First-principles data

We ran PET-OMat-S (machine-learned potential) on Ti3IrGa5 [P-62m] and found that its bulk modulus is 120 GPa.

When Rb4SeTe [R-3m] is calculated with HSE06, the bulk modulus is 13 GPa.

We ran r2SCAN on CdSbP [I212121] and found that its bulk modulus is 40 GPa.

We ran PBEsol on CuTa2 [P21/m] and found that its bulk modulus is 193 GPa.